Crystal	Symmetry	Case	Functional	Remark	Result
organosilicate glass (SiCOH) with one methyl group to three Si (modelled as Si30C10O55H30)	-	one Ne atom, at one cell's lowest site, centred 2.57 Å from the nearest atom of the undisturbed glass, closest contact Ne to H 2.65 Å, at rest	r2SCAN+rVV10	the glass is a bond-switching model	highest harmonic frequency of the guest (host atoms fixed) 80 1/cm; guest harm. vib. freq. (2nd highest, glass fixed) 70 1/cm; harmonic vibrational frequency of the guest's 3rd highest mode with the glass atoms frozen 40 1/cm
Cu(100) at a terrace loading of 1.0 H/nm²	-	etch step *Cu + *H → CuH(g) (the Cu is an adatom, and takes H from the terrace), 1.01 nm² supercell	r2SCAN+rVV10	-	ΔZPE‡ -0.01 eV; zero-point energy correction to the reaction energy, products separated -0.02 eV
reaction GeCl(NH₂)(g) + e⁻ → Ge(NH₂)(g) + Cl⁻(g)	-	-	r2SCAN-D4//ωB97X-D3(BJ)	not checked against measurements	0 K thermochemical threshold energy 0.63 eV
InGaZnO₄ with an amorphous structure	-	O atom (bonded to 2 Ga and 1 Zn; 3.74 Å from the defect) at an O vacancy holding one H (charge +1; as H on metal; the missing O was bonded to 2 Ga and 1 Zn; nearest metals Ga at 1.8 Å, Zn at 1.8 Å, Ga at 2.9 Å, Zn at 3.8 Å and Ga at 3.9 Å)	HSE06 on r2SCAN geometries	such values missed their lab check; a learned potential made the glass	¹⁷O quadrupolar coupling constant C_Q 4.65 MHz
4H-silicon carbide	-	point defect Siᵢ, 4H polytype, charge +3, spin 1/2, about C3v symmetry, nucleus: C with 4 Si at 1.89 to 1.91 Å, 2.68 Å from the atom with the most spin, mean of 3 alike	r2SCAN on HSE06 geometries	this charge is never the stable one; in a test radical the isotropic part was over 25% off the all-electron value	¹³C Fermi contact term a 25.8 MHz; anisotropic ¹³C HFC A_aniso (A∥ = A_iso + 2A_aniso) 4.18 MHz
CoSi(100) surface reaction SiI₃N(C(CH₃)(NCH(CH₃)₂))(CH(CH₃)₂) → iPr-amd + SiI₃ (Co/Si termination, all species adsorbed)	-	iPr-amd: N,N'-diisopropylacetamidinate	rev-vdW-DF2	not checked against measurements; an adsorbate has partly split; a lower, chelated state may have been missed	reaction energy at infinite separation of the adsorbed species -1.60 eV
hafnia	Pca2₁	N_O–v_O complex, charge 0, spin 1/2, on the O site with 3 Hf at a mean 2.10 Å and the O site with 4 Hf at a mean 2.18 Å, about C1 symmetry, nucleus: Hf with 6 O at 2.10 to 2.21 Å, with the most spin	DFT-HSE06	hardly checked against measurements for such a metal; the electron may be partly the host's own; the orbital term is left out, and may be large; the isotropic part lacks core polarization	¹⁷⁷Hf principal hyperfine coupling constant (smallest in magnitude) 223 MHz; ¹⁷⁷Hf principal hyperfine coupling constant (middle by magnitude) 225 MHz; largest-magnitude principal value of the ¹⁷⁷Hf hyperfine tensor 269 MHz
gaseous Co(SiCl3)(CO)2	-	name: dicarbonyl(trichlorosilyl)cobalt	binary-encounter-Bethe (BEB) theory on Hartree-Fock orbitals with an ωB97M-V threshold	not checked against measurements; its ionization threshold is unsure; Hartree-Fock's electronic state may differ from DFT's; a ground state's spin is unsure	rate coefficient for ionization by electron impact (Maxwell–Boltzmann distribution, k_BT_e = 2 eV) 4.4e-16 m³/s; rate coefficient for ionization by electron impact (Maxwell–Boltzmann distribution, k_BT_e = 3 eV) 3.3e-15 m³/s; rate coefficient for ionization by electron impact (Maxwell–Boltzmann distribution, k_BT_e = 5 eV) 2.2e-14 m³/s; rate coefficient for ionization by electron impact (Maxwell–Boltzmann distribution, k_BT_e = 10 eV) 1.2e-13 m³/s
Pd₂As	Cmc2₁	structure optimized with r2SCAN, axes chosen so that b > c > a	PBEsol + Boltzmann transport with a constant relaxation time	the same calculation in r2SCAN missed its lab check on Hall coefficients for a constant mean free path	initial slope dρ_H/dB of the ordinary Hall resistivity for B ∥ a at 295 K (negative if electron-like) -10.9 ×10⁻¹⁰ m³/C; ordinary Hall coefficient R_0 at 295 K in a weak field parallel to b (negative for electron-like carriers) 1.23 ×10⁻¹⁰ m³/C; ordinary part of the weak-field Hall coefficient at 295 K for H//c (R_H < 0 if electron-like) 2.32 ×10⁻¹⁰ m³/C; orientation-averaged normal Hall coefficient at 295 K (low field, negative for n-type conduction) -2.46 ×10⁻¹⁰ m³/C
silver at the Σ19 (116)[1-10] symmetric tilt boundary of body-centered cubic Mo	-	A = 0.61 nm² per solute	DFT-r2SCAN	not checked against measurements	segregation energy to the free surface, referenced to a substitutional solute in bulk Mo, most favourable site on either fracture surface (negative favours segregation) -2.73 eV
cleavage of the CH₂FCHF–H bond in gas-phase CH₂FCH₂F	-	parent molecule: 1,2-difluoroethane	CCSD(T)//ωB97X-D3(BJ)	not checked against measurements	dissociation energy at 0 K 4.23 eV
the gas-phase abstraction Ir(MeCp)(cod) + OH → Ir(cyclo[C(CH2)CHCHCHCH])(cod) + H2O	-	cod: 1,5-cyclooctadiene	transition-state theory with Eckart tunneling on ωB97M-V//ωB97X-D3(BJ)	not checked against measurements; overstated, as the saddle lies below the reactants	high-pressure-limit log₁₀(reaction efficiency per collision) at 100 °C -2.9; high-pressure-limit log₁₀(reaction efficiency per collision) at 200 °C -3.3; high-pressure-limit log₁₀(reaction efficiency per collision) at 300 °C -3.5; high-pressure-limit log₁₀(reaction efficiency per collision) at 400 °C -3.6
Ru(0001), with a quarter layer of O in hcp hollows (2×2)	-	reaction Ru(dmbd)(CO)3 → C9H9O3Ru* + H* (by C-H scission, on the surface's metal atoms; Ru(dmbd)(CO)3 = tricarbonyl(2,3-dimethylbutadiene)ruthenium), 1.01 nm² cell	rev-vdW-DF2//r2SCAN+rVV10	r2SCAN+rVV10 missed its lab check on barriers	surface reaction barrier starting from the adsorbed state 1.69 eV; transition-state energy relative to the separated reactants -1.40 eV
the gas-phase reaction [InH2(NMe2)]2 → 2 InH2(NMe2)	-	-	r2SCAN-D4//PBE0-D3(BJ)	not checked against measurements	dissociation enthalpy at 298 K 194.7 kJ/mol
CNH₂ adsorbed on the Al/Ni termination of NiAl(110)	-	-	rev-vdW-DF2	-	nearest surface Ni distance from adsorbate C 1.91 Å; nearest surface Al distance from adsorbate C 2.31 Å; intra-adsorbate C–N bond length 1.36 Å; intra-adsorbate N–H bond length 1.02 Å
single ruthenium adatom on Ta(110) whose surface layer is a quarter Ir	-	-	r2SCAN+rVV10	this method missed its lab check on metal adatoms; the added element's arrangement is assumed	energy of adsorption from the free atom (negative for stable adsorption) -6.302 eV
bare Mo(110) surface relative to amorphous SiO₂ with 4.1 OH nm⁻²	-	initial uptake of MoCl5 after the inhibitor C6H6 (100 Pa; a layer with a one-molecule gap in each cell wherever it stays), precursor supplied at 10 Pa	transition-state theory on optB88-vdW//r2SCAN+rVV10 (no better than guessing on published processes)	r2SCAN+rVV10 missed its lab check on sticking probabilities; first steps on ideal surfaces, not a film's selectivity; one patch of a glass that a learned potential made; the slab has a lower form; this approach missed its lab check on selectivity; uptake on Mo(110) may be too high; uptake on SiO2 may be too low	log10 of the Mo(110)/SiO₂ uptake rate ratio at 250 °C 0.0; log10 of the Mo(110)/SiO₂ uptake rate ratio at 400 °C 0.4; log10 of the Mo(110)/SiO₂ uptake rate ratio at 550 °C 1.0
bixbyite In2O3	Ia-3	interstitial Ni	r2SCAN with HSE06 band edges	a lower state may be missing; a charge may not be stable; an unsure finite-size correction; the carriers may be the host's own	no-phonon line energy for electron trapping by the defect in charge state +3 2.39 eV; relaxation energy for electron capture in charge state +3 0.97 eV; spectral width of the emission at room temperature (e⁻ capture, initial q = +3) 0.61 eV
gaseous SiMe2F2	-	name: difluorodimethylsilane	B2GP-PLYP-D3(BJ)//ωB97X-D3(BJ)	not checked against measurements	ionisation energy (vertical) 11.39 eV; first adiabatic ionization energy 10.52 eV
gaseous AlF2I⁻	-	doublet, anion of: difluoroiodoaluminium	ωB97X-D3(BJ)	-	q_Hirshfeld(Al) 0.15 e; charge on each fluorine atom by Hirshfeld partitioning -0.38 e; q_Hirshfeld(I) -0.40 e; Hirshfeld spin on Al 0.78; Hirshfeld spin on each F 0.05; Hirshfeld spin on I 0.13
gallium zinc oxide (amorphous, 1 Ga per 1 Zn)	-	13 non-hydroxyl O atoms (those within 4 Å of the defect) at interstitial H (charge -1; as a hydroxyl; nearest metals Ga at 2.4 Å, Zn at 2.4 Å, Ga at 2.7 Å, Ga at 2.8 Å and Ga at 2.8 Å)	DFT-r2SCAN	not checked against measurements; a learned potential made the glass; metals trap two of the electrons, and in HSE06 such forms are almost never as stable as charge +1; includes a lasting rearrangement of the glass; without the cell's charged background, about 0.2 eV higher per unit of positive charge	average initial-state O 1s core-level binding energy shift relative to the same atoms in the defect-free structure -0.01 eV
a-In–Ga–Zn–O with cation ratio In:Ga:Zn = 1:1:2	-	Ga atom (bonded to 4 O at 1.82 to 1.90 Å), defect-free, melt-quenched sample 2	HSE06 on r2SCAN geometries	such values missed their lab check; a learned potential made the glass	NQCC C_Q for Ga-71 23.6 MHz
clean RuAl(110)	-	Si atom (in Cl2Si; bonded to 2 Cl, and to 2 Ru of the surface) of reacted SiHCl3 (split into Cl2Si (on Ru), H (on Ru) and Cl (on Al and Ru)), surface concentration Γ = 1.00 nm⁻²	PBEsol ΔSCF on r2SCAN+rVV10 geometries	its lab check passed, but had no case like this; other products may be lower	E_B(Si 2p3/2) (E_F = 0, calibrated to one experimental line) 100.33 eV
clean Ge(100)-p(2×2) with buckled dimers	-	C atom (in C2H5; bonded to 2 H and C, and to Ge of the surface) of reacted ZnEt2 (split into C2H5Zn (on Ge) and C2H5 (on Ge)), surface concentration Γ = 0.78 nm⁻²	r2SCAN+rVV10	other products may be lower	C–H bond length 1.09 Å; C-C bond distance 1.52 Å; r(C_ads–Ge_surf) 1.98 Å; height h above the top non-H atom of the adsorbate-free slab 1.4 Å
dissociative ionization of gaseous Cr(OH)₂ to Cr(OH)⁺ + OH + 2e⁻ by electron impact	-	-	PBE0-D3(BJ)//ωB97X-D3(BJ)	not checked against measurements	0 K thermochemical threshold energy 11.64 eV
wurtzite-structure Al₀.₈₃Sc₀.₁₇N with 8.33% of its cation sites occupied by Lu	-	stress-free, Al₃₆Sc₈Lu₄N₄₈ SQS supercell, one configuration	DFT (LDA)	the same calculation in r2SCAN+rVV10 missed its lab check	ordinary component of the high-frequency dielectric tensor, E ⊥ c 5.17; ε∞ (E ∥ c) 5.43
gaseous Ti(OiPr)4	-	name: tetraisopropoxotitanium (TTIP)	ωB97M-V//ωB97X-D3(BJ)	not checked against measurements	ionisation energy (vertical) 9.20 eV; first adiabatic ionization energy 8.49 eV; EA (adiabatic) 0.60 eV; vertical detachment energy of the anion 1.43 eV
[Zr(NO₃)(OH)(H₂O)₅]²⁺ dissolved in water	-	dodecahedral, singlet, ligand bound by 2 O; ligand, in any protonation state: nitrate	ωB97M-V/SMD//B3LYP-D4 with no outer waters	-	lowest Wiberg bond order from Zr to the ligand's O 0.30; highest Wiberg bond order from Zr to the ligand's O 0.37; bond order between zirconium and coordinated OH⁻ from Wiberg analysis 0.98; lowest Zr–OH2 Wiberg bond index 0.31; max Wiberg BO for Zr–aqua bonds 0.40
a (110) superlattice of perovskite SrTiO3 and BaZrO3	-	1 and 1 cation planes in turn, stress-free, space group Fmm2, pseudocubic axes a ≤ b	r2SCAN+rVV10	not checked against measurements; omits the quantum motion that keeps real SrTiO3 non-polar	site-averaged Ti polar displacement δ_a 0.000 Å; average b-axis polar displacement of titanium atoms 0.000 Å; average polar displacement of Ti along c 0.216 Å
(101) face of alpha-cristobalite SiO₂ carrying 4.9 hydroxyls per square nanometre as single silanols	-	Si atom (in C2H8NSi; bonded to 2 H and N, and to O of the surface) of the adsorbed product of the step O-SiH2(NEt2)* → O-SiH2(NHEt)* + CH2=CH2 (earlier: SiH2(NEt2)2 binds at O-H and loses NEt2 as HNEt2), surface concentration Γ = 0.61 nm⁻²	HSE06 ΔSCF on r2SCAN+rVV10 geometries	its lab check passed, but had no case like this; the product may have lower forms	Si 2p3/2 BE (vs. E_vac of the adsorbate-free surface, one-point calibration to experiment) 107.52 eV; Si 2p3/2 binding energy shift relative to the substrate peak -1.17 eV
beta-Si3N4	P63/m	Ti on Si's site next to a vacancy of N, charge +1, on the N site with 3 Si at 1.73 Å, atom: Si with 3 N at 1.72 to 1.76 Å, 1.7 Å from the defect	DFT-r2SCAN	the vacancy's electrons may be shared out unevenly	ground-state q_Bader(Si) 2.30 e; change in Si Bader charge relative to the perfect crystal -0.78 e
pristine rhodium (111) substrate	-	Cl atom (in Cl3Ti; bonded to Ti) of the adsorbed product of the step TiCl4 → TiCl3* + Cl*, surface concentration Γ = 1.01 nm⁻²	RPBE ΔSCF on r2SCAN+rVV10 geometries	not checked against measurements; the product may have lower forms	BE(Cl 2p3/2) + Φ(adsorbate-free surface) − BE(Cl 2p3/2, Cl bonded to Ti in TiCl₄ gas) -2.93 eV